According to harmonic transition-state theory on optB88-vdW//rev-vdW-DF2, HCOOH* → HCOO* + H* on EtCp-precovered Ir(111) (1.2 EtCp/nm²) (1.61 nm² surface supercell) (remark: the same calculation in rev-vdW-DF2 missed its lab check on clean surfaces' barriers) has a log10 of the forward rate constant in s⁻¹ (200 °C) of 12.4, a log10 of the forward rate constant in s⁻¹ (300 °C) of 12.5, a log10 of the forward rate constant in s⁻¹ (400 °C) of 12.6 and a log10 of the backward rate constant in s⁻¹ (300 °C, per site at unit coverages) of 7.3. According to harmonic transition-state theory on r²SCAN+rVV10//rev-vdW-DF2, the reaction Rh(acac)3* → Rh(CH₃C(O)CHC(CH₂)O)(acac)2* + H* on Rh(211) precovered with 5.6 Al per nm² (1.78 nm² cell, acac: acetylacetonate) (remark: the same calculation in rev-vdW-DF2 missed its lab check on clean surfaces' barriers; the slab's lower magnetic state isn't used; may be too fast, as any rise to the separated fragments isn't counted) has a log10 of the forward rate constant in s⁻¹ (200 °C) of 10.0, a log10 of the forward rate constant in s⁻¹ (300 °C) of 10.5, a log10 of the forward rate constant in s⁻¹ (400 °C) of 10.8 and a log10 of the reaction probability per collision from the gas (300 °C) of 0.0. At the harmonic transition-state theory on RPBE//rev-vdW-DF2 level, the reaction Ru(dmbd)(CO)3* → Ru(CH3C(CH)C(CH2)CH3)(CO)3* + H* on Ru(10-15) precovered with 5.9 O per nm² (1.69 nm² cell, dmbd: 2,3-dimethylbutadiene) (remark: the search may have missed a lower arrangement of the layer; may be too fast, as any rise to the separated fragments isn't counted) shows a log10 of the forward rate constant in s⁻¹ (200 °C) of -0.3, a log10 of the forward rate constant in s⁻¹ (300 °C) of 2.1, a log10 of the forward rate constant in s⁻¹ (400 °C) of 3.8 and a log10 of the reaction probability per collision from the gas (300 °C, if the layer doesn't block it) of -17.4.